* WTeSe, 2D slab: PBE (remark: doubtful: it includes the strain energy of another functional's geometry) E_mix (reference: WTe2 and WSe2 sheets of the same type) -10.52 meV/atom
* W3Te2Se4, sheet: PBE (remark: doubtful: the cell and its end members may not have kept one structure) E_mix (reference: WTe2 and WSe2 sheets of the same type) 7.945 meV/atom